Calculated properties

formula & space group & functional & remark & result & measured \\
\hline
CsBCl$_4$ & P4$_2$/nmc & r2SCAN+rVV10 shifted to the HSE06 gap & - & threshold energy for direct absorption of 1 per micrometer 7.45 eV; calculated absorption onset relative to the band gap 0.69 eV; threshold energy for direct absorption of 10 per micrometer 8.12 eV; α$_{dir}$(589 nm) 0.00 per μm; theoretical maximum power conversion efficiency of a 0.5 μm thick solar cell from direct absorption 0.0 % & - \\
Yb$_2$Ni$_3$B$_6$ & Cmmm & r2SCAN meta-GGA & - & average Yb Bader charge 1.60 e; average Ni Bader charge -0.11 e; average B Bader charge -0.48 e & - \\
Y$_2$CoGeO$_6$ & P2$_1$/c & r2SCAN+U & - & compression modulus 190 GPa & - \\
TaFePt6 & P4/mmm & r2SCAN meta-GGA & - & density 19.3 g cm⁻³ & - \\
YbBi$_2$O$_4$Br & P4/mmm & r2SCAN meta-GGA & - & dE_g/dP 20.2 meV/GPa; calculated band gap volume deformation potential -1.37 eV; calculated direct-gap volume deformation potential a$_V$ -1.39 eV; d ln μ/d ln V of the magnetic moment μ -0.04; inverse volume compressibility 67.5 GPa & - \\
Ca2Pt2P & C2/c & r2SCAN meta-GGA & metallic, and in good metals electrons carry most of the heat & ratio of bulk modulus to shear modulus 2.61; compressional wave velocity 3.97 km s⁻¹; speed of sound (transverse waves) 2.00 km s⁻¹; average elastic wave velocity v$_m$ 2.24 km s⁻¹; Debye temperature (Θ$_D$) 246 K; minimum lattice contribution to the thermal conductivity 0.60 W/mK & - \\
K$_2$BaPu$_3$O$_{12}$ & P$\bar{1}$ & r2SCAN+U & - & calculated VBM–CBM gap 1.59 eV & - \\
Ba(XeF$_2$)$_5$(AsF$_6$)$_2$ & Fmmm & r2SCAN meta-GGA & - & ratio of bulk modulus to shear modulus 3.16; compressional wave velocity 2.51 km s⁻¹; speed of sound (transverse waves) 1.18 km s⁻¹; average elastic wave velocity v$_m$ 1.33 km s⁻¹; Debye temperature (Θ$_D$) 150 K; minimum lattice contribution to the thermal conductivity 0.39 W/mK & - \\
WO$_3$ (tungstic oxide) & P$\bar{4}$2$_1$m & r2SCAN meta-GGA & - & compression modulus 138 GPa & WO3 (P21/c): bulk modulus = 27 GPa \\
K$_2$TlPaF$_8$ & I$\bar{4}$m2 & r2SCAN shifted to the HSE06 gap & - & threshold energy for direct absorption of 1 per micrometer 4.54 eV; calculated absorption onset relative to the band gap 0.04 eV; threshold energy for direct absorption of 10 per micrometer 4.57 eV; α$_{dir}$(589 nm) 0.00 per μm; theoretical maximum power conversion efficiency of a 0.5 μm thick solar cell from direct absorption 0.0 % & - \\
TlIn$_2$CrBr$_6$ & P2$_1$/c & r2SCAN+U+rVV10 & - & V$_{zz}$ at the Cr nucleus 0.79 ×10²¹ V/m²; quadrupole asymmetry parameter for chromium 0.77; magnitude of the Cr quadrupole coupling constant 2.87 MHz; Cr NQR frequency ν$_{NQR}$ (highest line) 1.57 MHz & - \\
Te2O5 & P21 & r2SCAN shifted to the HSE06 gap & - & refractive index n at 32° from [100] (λ = 589 nm) 2.01; index of refraction along b at a wavelength of 589 nm 2.11; n(589 nm) at 18° from c 2.22 & - \\
Sr$_2$Rh$_5$B$_4$ & Fmmm & r2SCAN meta-GGA & - & average Sr Bader charge 1.38 e; average Rh Bader charge -0.45 e; average B Bader charge -0.13 e & - \\
LiEu$_2$RuO$_6$ & P2$_1$/c & r2SCAN meta-GGA & - & magnitude of the Ru quadrupole coupling constant 24.4 MHz; Ru NQR frequency ν$_{NQR}$ (highest line) 6.61 MHz & - \\
BaBi5 & Immm & r2SCAN+rVV10 & - & width of the hyperbolic region 0.00 eV; ⟨ε$_2$^inter⟩ (800–2500 nm) 48 & - \\
Mn$_3$Ni$_9$Ga$_3$Al & Pm$\bar{3}$m & r2SCAN meta-GGA & - & d ln μ/d ln V of the magnetic moment μ 0.86; inverse volume compressibility 170 GPa & - \\
SnVO4 & I41md & r2SCAN+U shifted to the HSE06 gap & - & threshold energy for direct absorption of 1 per micrometer 2.98 eV; calculated absorption onset relative to the band gap 0.23 eV; threshold energy for direct absorption of 10 per micrometer 3.89 eV; α$_{dir}$(589 nm) 0.00 per μm; theoretical maximum power conversion efficiency of a 0.5 μm thick solar cell from direct absorption 5.5 % & - \\
Fe2GaSi & Pm-3m & r2SCAN meta-GGA & - & interband ε$_2$ at 3 eV 16; interband ε$_2$ at 5 eV 7.5 & - \\
Ni$_2$RuRh & Cm & r2SCAN meta-GGA & - & total magnetic moment per atom 0.00 Bohr magnetons per atom & - \\
NaCd$_6$F$_{12}$ & R$\bar{3}$ & r2SCAN meta-GGA & - & ε$_1$ at 633 nm 0.54; imaginary part of the dielectric function at 633 nm 0.18 & - \\
Eu$_2$SiS$_4$ (europium(II) thiosilicate) & P2$_1$/m & r2SCAN meta-GGA & - & ratio of bulk modulus to shear modulus 2.17; compressional wave velocity 3.73 km s⁻¹; speed of sound (transverse waves) 1.99 km s⁻¹; average elastic wave velocity v$_m$ 2.22 km s⁻¹; Debye temperature (Θ$_D$) 231 K; minimum lattice contribution to the thermal conductivity 0.52 W/mK & - \\
W$_2$RuPt & P4/mmm & r2SCAN meta-GGA & - & D(E$_F$) with spin-orbit interaction 0.50 per eV per atom; cohesive energy including spin-orbit coupling 6.76 eV atom⁻¹ & - \\
K6SnF12 & R-3 & r2SCAN meta-GGA & - & heat of formation -2.62 eV atom⁻¹ & - \\
CrMnCoGe & F$\bar{4}$3m & r2SCAN meta-GGA & - & ε$_1$ at 633 nm 19; imaginary part of the dielectric function at 633 nm 16 & - \\